{"formula": "TiS2", "sg": "P-3m1, #164", "xc": "DFT (LDA)", "density of states within about 0.2 eV of the Fermi level [states/eV per atom]": 0.214, "mean Fermi velocity [10⁵ m/s]": 3.921}
{"formula": "NaZn2Ge2", "sg": "I4/mmm, #139", "case": "uniaxial strain ∥ [001]: +2%", "xc": "PBE+D3(BJ)", "density of states within about 0.2 eV of the Fermi level [states/eV per atom]": 0.192, "energy relative to the unstrained cell [meV/atom]": 2.307, "uniaxial stress, positive in tension [GPa]": 2.034}
{"formula": "CrMoB8", "sg": "C2/m", "case": "+3% biaxial strain in the (010) plane", "xc": "DFT (PBEsol)", "density of states within about 0.2 eV of the Fermi level [states/eV per atom]": 0.090, "energy relative to the unstrained cell [meV/atom]": 32.90, "mean in-plane stress, positive in tension [GPa]": 21.66}
{"formula": "fcc Ca", "sg": "Fm-3m, #225", "case": "uniaxial strain ∥ [001]: -2%", "xc": "DFT (PBEsol)", "density of states within about 0.2 eV of the Fermi level [states/eV per atom]": 1.309}
{"formula": "ordered Hf0.5Ti0.5Si", "sg": "Amm2, #38", "case": "with the lattice vectors of HfTiGe2", "xc": "DFT (PBE)", "density of states within about 0.2 eV of the Fermi level [states/eV per atom]": 0.521, "mean Fermi velocity [10⁵ m/s]": 3.993}
{"formula": "SnWSe4", "sg": "P-6m2, #187", "case": "with the lattice vectors of SnWS4", "xc": "PBE+rVV10L", "density of states within about 0.2 eV of the Fermi level [states/eV per atom]": 0.368}
{"formula": "BiMn2SbO6", "sg": "Cm, #8", "xc": "SCAN", "density of states within about 0.2 eV of the Fermi level [states/eV per atom]": 0.131, "spin polarisation near the Fermi level [%]": 100, "largest spin moment on one atom [μB]": 3.833}
{"formula": "Ti2SiN", "sg": "R-3m, #166", "case": "ε_biax = +0.75% in the (11-20) plane", "xc": "TPSS", "density of states within about 0.2 eV of the Fermi level [states/eV per atom]": 0.655, "mean Fermi velocity [10⁵ m/s]": 4.041}
{"formula": "VAl3", "sg": "I4/mmm", "case": "on the lattice of TaAl3", "xc": "DFT (PBE)", "density of states within about 0.2 eV of the Fermi level [states/eV per atom]": 0.237, "mean Fermi velocity [10⁵ m/s]": 2.040}
{"formula": "MoReTe4", "sg": "P-6m2, #187", "xc": "r2SCAN+rVV10", "density of states within about 0.2 eV of the Fermi level [states/eV per atom]": 0.320, "spin polarisation near the Fermi level [%]": 77.76, "largest spin moment on one atom [μB]": 1.006}
{"formula": "Ti4AlC2As", "sg": "P-6m2, #187", "case": "uniaxial strain ∥ [1-100]: +3%", "xc": "optB88-vdW", "density of states within about 0.2 eV of the Fermi level [states/eV per atom]": 0.532}
{"formula": "Co3Ag3Sn2", "sg": "Pmm2, #25", "case": "ε_biax = -2% in the (100) plane", "xc": "DFT (PBE)", "density of states within about 0.2 eV of the Fermi level [states/eV per atom]": 1.055, "spin polarisation near the Fermi level [%]": -61.39, "energy relative to the unstrained cell [meV/atom]": 4.326, "mean in-plane stress, positive in tension [GPa]": -2.164}
{"formula": "NbVCN", "sg": "Pmm2, #25", "xc": "DFT (PBE)", "density of states within about 0.2 eV of the Fermi level [states/eV per atom]": 0.713, "mean Fermi velocity [10⁵ m/s]": 2.725}
{"formula": "PbWS3Se", "sg": "P3m1, #156", "xc": "rev-vdW-DF2", "density of states within about 0.2 eV of the Fermi level [states/eV per atom]": 0.366}
{"formula": "hexagonal NiSe", "sg": "P6_3/mmc, #194", "xc": "BLYP", "density of states within about 0.2 eV of the Fermi level [states/eV per atom]": 0.717, "mean Fermi velocity [10⁵ m/s]": 3.696}
{"formula": "ZrSnTe4", "sg": "P-3m1, #164", "case": "ε_biax = -0.5% in the (0001) plane", "xc": "rVV10", "density of states within about 0.2 eV of the Fermi level [states/eV per atom]": 0.412}
{"formula": "Li2TaTe2", "sg": "P-4m2", "case": "on the lattice of Li2VTe2", "xc": "DFT (PBEsol)", "density of states within about 0.2 eV of the Fermi level [states/eV per atom]": 1.221}
{"formula": "Ni2CuSn", "sg": "R3m", "xc": "DFT (PBEsol)", "density of states within about 0.2 eV of the Fermi level [states/eV per atom]": 0.488}
{"formula": "Co4GePb", "sg": "P-6m2", "xc": "DFT (PBE)", "density of states within about 0.2 eV of the Fermi level [states/eV per atom]": 1.692, "spin polarisation near the Fermi level [%]": -61.97}
{"formula": "HfZrTiN3", "sg": "P3m1", "case": "+3% biaxial strain in the (0001) plane", "xc": "vdW-DF2", "remark": "doubtful: the k-mesh, or the interpolation on it, may be too coarse", "density of states within about 0.2 eV of the Fermi level [states/eV per atom]": 0.367}
{"formula": "EuCd2Ag3", "sg": "Cmmm, #65", "xc": "DFT (PBEsol)", "remark": "doubtful", "density of states within about 0.2 eV of the Fermi level [states/eV per atom]": 0.881, "spin polarisation near the Fermi level [%]": 48.57}
{"formula": "ordered Ta0.5Nb0.5Ru", "sg": "P4/mmm, #123", "case": "ε_biax = -2.4% in the (001) plane", "xc": "DFT (PBE)", "density of states within about 0.2 eV of the Fermi level [states/eV per atom]": 0.810, "mean in-plane stress, positive in tension [GPa]": -7.533}
{"formula": "fluorite PrO2", "case": "under 12 GPa", "experiment": "PrO2 (Fm-3m) at ambient pressure: ordered moment = 0.6 μB (for Pr, low temperature, approximate value)", "xc": "PBEsol+U", "density of states within about 0.2 eV of the Fermi level [states/eV per atom]": 1.126, "mean Fermi velocity [10⁵ m/s]": 1.326, "spin polarisation near the Fermi level [%]": 100, "largest spin moment on one atom [μB]": 1.421}
{"formula": "CuZnAs", "sg": "F-43m, #216", "xc": "DFT (PBE)", "density of states within about 0.2 eV of the Fermi level [states/eV per atom]": 0.113}